crystal, symmetry, functional, average volume per atom [Å³/atom]
tetragonal BiSeO, "I4/mmm, #139", mBEEF, 20.8
tetragonal KZn4As3, "P4/mmm, #123", HSE06, 22.3